Simulation summary

- ligand-loss step Al(N(CH₃)₂)3F(ad) → Al(N(CH₃)₂)2F(ad) + N(CH₃)₂(ad) on the Al-terminated Al₃Ta(110) slab: optB88-vdW//rev-vdW-DF2 (remark: this method puts whole depositions too far uphill) reaction energy with each species adsorbed separately -0.86 eV
- Si(100)-(2×1) with two Cl per dimer, one on each dimer atom, reaction Cl* + Si2H6 → SiH3* + SiH3Cl, 1.18 nm² cell: HSE06-D3(BJ)//r²SCAN+rVV10 (remark: not checked against measurements) reaction energy from the separated reactants to the separated products -0.36 eV
- step in which adsorbed C₂H₂ and adsorbed O react to give adsorbed CHC and adsorbed OH on Co(0001): RPBE//rev-vdW-DF2 (remark: not checked against measurements) reaction energy with each species adsorbed separately 0.58 eV
- amorphous Si3N4 with 4.3 NH2 and 4.3 NH per nm², carrying the product of N-H* + Ru(EtCp)(dmpd) → N-Ru(EtCp)* + Hdmpd, reaction Ru(EtCp)* + H2 → RuH(EtCp)* + H* (with that H on an atom that held the fragment), 1.16 nm² cell: HSE06-D3(BJ)//r²SCAN+rVV10 (remark: not checked against measurements; its edge-sharing tetrahedra may be unusually reactive; one patch of a glass that a learned potential made; the precursor's own reaction is doubtful; the reference surface relaxed to a lower form; the slab has a lower form) ΔE, separated reactants → adsorbed products -0.44 eV
- the reaction PH2* → PH* + H* on Si-terminated tetragonal MoSi2(112): r²SCAN+rVV10//rev-vdW-DF2 (remark: not checked against measurements) reaction energy with each species adsorbed separately -0.56 eV
- reaction Ir(EtCp)* → Ir(cyclo[C(CHCH3)CHCHCHCH])* + H* on Ir(111): optB88-vdW//rev-vdW-DF2 (remark: this method puts whole depositions too far uphill) reaction energy with each species adsorbed separately 0.23 eV
- reaction NH₃* + I* → NH₂* + HI* on Si-terminated CoSi₂(111): rev-vdW-DF2 (remark: not checked against measurements) reaction energy with each species adsorbed separately 1.10 eV
- surface reaction HfNBr(ads) → HfN(ads) + Br(ads) on HfN(100) with mixed Hf/N termination: r²SCAN+rVV10//rev-vdW-DF2 (remark: this method puts whole depositions too far uphill; the program warned about an electronic state) reaction energy with each species adsorbed separately 0.40 eV
- SiOCH model surface of methylated a-SiO₂ (2.8 Si-CH₃/nm², 1.4 OH/nm²), reaction Ru(tmm)(CO)3 → Ru(tmm)(CO)2* + CO (Ru(tmm)(CO)3 = tricarbonyl(trimethylenemethane)ruthenium) at a full inhibitor layer of acetic acid (bound by AcOH + OH* → C2H3O2* + H2O; 0.7 per nm²), 1.45 nm² cell: rev-vdW-DF2//r²SCAN+rVV10 (remark: not checked against measurements; one patch of a glass that a learned potential made; the slab may have a lower form) ΔE, separated reactants → adsorbed products 1.03 eV, reaction energy from the separated reactants to the separated products 1.15 eV
- dissociation of adsorbed AlO into adsorbed Al and O on Mo(110): RPBE//rev-vdW-DF2 (remark: this method puts whole depositions too far uphill) reaction energy with each species adsorbed separately -0.35 eV
- reaction RhCp(CO)2* → Rh(CO)2* + (Cp)* on Si-terminated MnP-type RhSi(011) (axes b < a < c): optB88-vdW//rev-vdW-DF2 (remark: this method puts whole depositions too far uphill) reaction energy with each species adsorbed separately -0.94 eV
- W (110), bare, reaction SiMe2Cl2 → SiC2H6* + Cl* + Cl* (in which further bonds part too; SiMe2Cl2 = dichlorodimethylsilane), 1.13 nm² cell: r²SCAN+rVV10 (remark: not checked against measurements; other bonds change too) adsorbed-product state energy with respect to the isolated reactants (with annealing of the surface) -3.67 eV